Simulation summary

hollandite titanium dioxide; HSE06; formation enthalpy -3.15 eV per atom [measured: TiO2 (phase not stated): formation enthalpy -944 kJ/mol (298 K)]
La₄W₆O₂₃F (P-1); HSE06; site magnetic moment (max.) 0.36 μB; volume magnetization μ_0M 0.00 T; energy of the lowest non-ferromagnetic order relative to the ferromagnetic state -12 meV per magnetic atom
Ni₈Ag₅ZnIn₁₆ (P3m1); r2SCAN; bulk modulus K 97 GPa
AcNbO₄ (I4₁/a); DD-r²SCANH with spin-orbit coupling; DD-r2SCANH minimum direct gap minus fundamental gap 0.07 eV
NaAgMgSiO4 (Pc); r2SCAN; formation enthalpy -2.31 eV per atom
Zn2VO3(AsO4) (P-3), no spin; r²SCAN+rVV10; formation enthalpy -1.83 eV per atom
Ca2WTeO8 (P2/c); r2SCAN; mass density 5.24 g cm⁻³; E_compound − E_competing phases 15 meV/atom; E_coh 5.50 eV per atom
Ca₃Pd₁₅Bi₂ (P-6m2); r2SCAN; shear modulus of elasticity 37 GPa; modulus of elasticity 100 GPa
BaGa₂Te₄ (P4/nbm); r²SCAN+rVV10; mass density 5.38 g cm⁻³; E_compound − E_competing phases -48 meV/atom; E_coh 3.55 eV per atom
LiEuAs (Pnma); r2SCAN; site magnetic moment (max.) 6.86 μB; volume magnetization μ_0M 1.24 T; unsigned degree of spin polarisation at E_F 100 %; energy of the lowest non-ferromagnetic order relative to the ferromagnetic state 15 meV per magnetic atom
Ti₂Ir₂Au₂Al (I4/mmm); a learned potential, on a structure that the potential relaxed and DFT didn't; volume of the MLFF-optimized structure without DFT optimization 15.11 Å³ per atom; E_f (MLIP energy and geometry, not DFT-relaxed) -0.699 eV per atom; ΔE_MLIP vs. competing phases (MLIP-relaxed, not DFT-relaxed) 68 meV/atom
Tl₂Ni₂O₇ (Fd-3m), neutral missing O atom, O-rich; r2SCAN; energy of formation 1.23 eV
KNa₂Y₃Hg₄ (P4/nmm); r²SCAN+rVV10; computed bandgap energy 0.00 eV
Sc₃AsSe (P4/nmm); PBEsol; volume per atom 19.4 Å³ per atom
Ca₂Ir₃Ge₅ (C2/c); r2SCAN; magnetic moment 0.00 Bohr magnetons per atom
Cs₃K₂Sr₂Ta₂O₈F₃ (P2₁/c); PBE0; computed bandgap energy 5.99 eV
cesium tellurate (Pnma); r2SCAN; mass density 4.54 g cm⁻³; E_compound − E_competing phases -114 meV/atom; E_coh 3.67 eV per atom
Ti2GeO6 (I41/amd); r2SCAN; volume per atom 11.1 Å³ per atom
LiCaMgInTe4 (I-4); HSE06; computed smallest direct band-gap energy E_g,dir 2.70 eV; computed band gap with SOC 2.46 eV
Pt₁₄CuGe (P2); r2SCAN; formation enthalpy -0.08 eV per atom
CaTi₈O₆ (P2/m); r2SCAN; magnetic moment 0.00 Bohr magnetons per atom
Na2WO4 (Fd-3m); r2SCAN; mass density 5.20 g cm⁻³; E_compound − E_competing phases -78 meV/atom; E_coh 5.41 eV per atom
LuV6S8 (P-3m1); r2SCAN (remark: the magnetic order is undecided); magnetic moment 0.33 Bohr magnetons per atom
Cu₅CdSi₈O₂₀(OH)₄ (P1); r²SCAN+U+rVV10; shear modulus of elasticity 28 GPa; modulus of elasticity 73 GPa
(001) BaLaScOsSiO₃ surface (P4/nmm); r2SCAN; work function φ 0.88 eV
KMoTe2 (P-1); r²SCAN+rVV10; shear modulus of elasticity 30 GPa; modulus of elasticity 74 GPa
Li₂ZnGeS₄ (Pmn2₁); r²SCAN, without spin-orbit coupling, over all directions; conduction-band effective mass 0.46 m_0
erbium monosilicate (P2₁/c); HSE06 (remark: 4f levels left out); computed bandgap energy 6.52 eV
HgBe₇Te₈ (C2); r2SCAN; mass density 5.56 g cm⁻³; E_compound − E_competing phases 22 meV/atom; E_coh 3.24 eV per atom
PbTh₂O₅ (P4/nmm), substitutional N on the O site; r²SCAN+rVV10, against HSE06's band edges; defect donor level below the conduction band edge 2.25 eV; acceptor level above the VBM 1.28 eV; depth of the deepest N level 1.28 eV
iron(II) niobate (Pbcn); HSE06; computed smallest direct band-gap energy E_g,dir 2.00 eV; computed band gap with SOC 1.99 eV [measured: optical gap 2.08 eV (columbite, Fe2+ to Nb5+ charge-transfer transition), band gap 2.08 eV (columbite, Fe2+ to Nb5+ charge transfer)]
MgBe2S3 (Cc); derived from HSE06, and from the study of self-trapping (r²SCAN, with the carrier's self-interaction removed), with any spin-orbit correction; computed E_g (incl. any SOC shift) − STH level depth 3.11 eV